Simulation summary

1. monoclinic GeInTe3(010) [P21/m], 10.6 Å thin film: DFT-PBEsol calculated bandgap energy 0.00 eV
2. monoclinic C4Ge3PbSi4Sn4 [C2]: DFT-PBEsol (remark: doubtful: it relaxed to a cell whose proportions differ from the given one's by over 8%) calculated bandgap energy 0.04 eV
3. tetragonal ordered GaP0.75Sb0.25 [I-42m]: DFT (LDA) calculated bandgap energy 0.79 eV
4. monoclinic CFSr(010) [C2/m], 4.1 Å thin film: HSEsol calculated bandgap energy 4.64 eV
5. trigonal GaY3Zn2 [P-3m1]: SOGGA calculated bandgap energy 0.00 eV
6. monoclinic ordered Hf0.8Zr0.2SSe [Cm]: rVV10 calculated bandgap energy 0.65 eV
7. trigonal ordered Ga0.5Al0.5Se0.5S0.5 [P3m1]: M06-SX calculated bandgap energy 2.33 eV
8. tetragonal FeTa5(110) [P4/mmm], 4.5 Å thin film: vdW-DF-cx calculated bandgap energy 0.00 eV
9. monoclinic ordered ScSbS1.5Te1.5 [Pm]: sX-LDA calculated bandgap energy 0.41 eV
10. tetragonal GeMgMn(100) [P4/nmm], 7.7 Å thin film: r2SCAN+rVV10 calculated bandgap energy 0.00 eV
11. Cd4HgS4Se [Imm2], (100) surface, 8.3 Å film: DFT-HSE06 calculated bandgap energy 2.12 eV
12. cotunnite-type CaH2 [Pnma]: N12 calculated bandgap energy 2.91 eV
13. SrSe2 [C2/c]: r2SCAN+D3(BJ) calculated bandgap energy 0.87 eV
14. tetragonal In4TaTi5(101) [P4/mmm], 11.7 Å thin film: HISS calculated bandgap energy 0.00 eV
15. orthorhombic lithium ozonide(100) [Imm2], 8.2 Å thin film: MS1 calculated bandgap energy 0.00 eV
16. hexagonal GaMgSc [P-62m]: DFT-HSE06 calculated bandgap energy 0.00 eV